First-principles data

triclinic Rb2In2(Te4O10)(TeO3)2 in P-1, substitutional Sn on the In site, 1a site (0, 0, 0), most favorable growth conditions for the defect / r²SCAN with HSE06 band edges / formation energy for EF in the middle of the band gap: -0.11 eV
ZnSe, substitutional N on the Se site, growth conditions giving the lowest defect formation energy / r²SCAN with HSE06 band edges / formation energy in the +1 charge state with the Fermi level at the valence band maximum: 3.52 eV / formation energy in the 0 charge state with the Fermi level at the valence band maximum: 2.79 eV / formation energy in the -1 charge state with the Fermi level at the valence band maximum: 2.90 eV
orthorhombic CaZnO2 in Pna21, (110) face, outermost layer O, subsurface Ca and Ca, from the bulk band edges / DFT-r2SCAN / E_vac − E_VBM: 3.7 eV
cubic ordered Ga0.875Al0.125Sb in F-43m, neutral Sb vacancy defect, 16e (0.88, 0.88, 0.88), Sb-rich environment / r²SCAN+rVV10 (remark: ends as Ga on Sb's site beside a vacancy of Ga) / E_f (unrelaxed): 3.77 eV
rutile GeO2, F-N pair (F_O–N_O) / DFT-HSE06 (remark: F_O–N_O(+6) may not be converged; the host may rearrange around F_O–N_O(+6); shallow levels aren't counted) / highest stable charge state: 6 e
monoclinic Ba4Sn2O in P21/m, (010) face, outermost layer half a plane of Ba, subsurface Ba2Sn2O and 2 Ba / DFT-r2SCAN / E_vac − EF: 1.8 eV
La2NCl3 in Ibam, (010) surface, ending in Cl over La, from the bulk band edges / DFT-r2SCAN / electron affinity: 2.7 eV
SiPF in P3m1 / r²SCAN+rVV10 / exfoliation energy normalised by in-plane area: 12.3 meV/Å^2 / E_exf: 44 meV atom⁻¹ / vacuum potential jump across the isolated layer: 1.02 eV / layer thickness d (between outermost atomic centres): 2.54 Å
tetragonal Ag2CdSiSe4 in I-42m, interstitial H, growth conditions giving the lowest defect formation energy / r²SCAN+rVV10 with HSE06 band edges / formation energy for EF in the middle of the band gap: 1.46 eV
AlAs, H interstitial migration, charge state +1 / RPA+ on r²SCAN's orbitals / activation energy for 3D migration: 0.59 eV
CdInSbTe in R3m, Mn on In's site / r²SCAN+rVV10 with HSE06 band edges / acceptor ionization energy (0/-): 0.15 eV / E_CBM - E(0/-): 0.67 eV
trigonal Ba6NiPd in P-31c, (0001) face, outermost layer Pd, subsurface 3 Ba / DFT-r2SCAN / E_vac − EF: 3.1 eV
monoclinic Zn3TeS2 in Cc, substitutional F on the Te site / r²SCAN with HSE06 band edges / E(+/-) - E_VBM: 1.84 eV / E_CBM - E(+/-): 0.73 eV
hexagonal CaCuAs in P63/mmc, Ca antisite on the Cu site / r²SCAN with HSE06 band edges / E(+/0) - E_VBM: 0.49 eV / donor ionization energy (+/0): 0.02 eV
monoclinic ordered Sc2Se0.5S2.5 in C2/m, Se vacancy defect / r²SCAN with HSE06 band edges (remark: further charges may be stable) / E(2+/+) - E_VBM: 0.92 eV / E_CBM - E(2+/+): 0.07 eV / E(+/0) - E_VBM: 0.97 eV / donor ionization energy (+/0): 0.02 eV
Hf3N4 in C2/m, (100) surface, ending in half a plane of Hf over N / DFT-r2SCAN / outward relaxation of surface Hf atoms relative to the slab center: -0.32 Å
monoclinic La2YRhO6 in P21/c, O vacancy defect, 4e Wyckoff site, (x, y, z) = (0.15, 0.04, 0.26) / DD-RSH-CAM (remark: further charges may be stable) / E(2+/+) - E_VBM: 1.39 eV / E_CBM - E(2+/+): 3.56 eV / E(+/0) - E_VBM: 2.27 eV / donor ionization energy (+/0): 2.67 eV
orthorhombic ZrGe2 in Cmcm, (021) face, outermost layer Ge, subsurface Ge and Zr / DFT-r2SCAN / surface energy: 1.1 J m⁻²
beta-Ga2O3, Be-Sn pair (Be_Ga–Sn_Ga) / DFT-HSE06 / total magnetic moment in charge state +1: 1 μB / total magnetic moment in charge state 0: 0 μB
Ba4NbTaO9 in P63/m, randomly mixed alloy / DFT-r2SCAN / energy of mixing: -0.3 meV atom⁻¹ / solid-solution interaction parameter W: -0.009 eV per shared site / mass density: 6.04 g/cc / excess volume over the linear Vegard interpolation between end members: 0.0 %
monoclinic Cd2ZrF8·6H2O in C2/c / DFT-HSE06 / computed Eg (monolayer): 6.96 eV
trigonal Ca3Mg2Cu2As4 in P-3m1, (10-12) face, outermost layer half a plane of Ca, subsurface Cu, from the bulk band edges / DFT-HSE06 / E_vac − E_VBM: 3.0 eV
MgP2O6 in C2/c / DFT-r2SCAN / nearest-neighbour bond length d(P–O): 1.48 Å / nearest-neighbour bond length d(Mg–O): 2.01 Å
tri-α-PbO2-type ZnTa2O6, substitutional Mn on the Zn site / r²SCAN with HSE06 band edges / zero-phonon line for electron capture in charge state +2: 2.47 eV / lattice relaxation energy for electron capture by the +2 charge state: 1.14 eV / average vibrational quantum for electron capture by a centre of charge +2: 74 meV / lower limit on the Huang–Rhys factor for electron capture by a center of charge +2: 15.5 / classical NMP barrier (e⁻ capture, initial charge state +2): 0.38 eV / luminescence band maximum for radiative capture of an electron by the defect with charge +2: 1.32 eV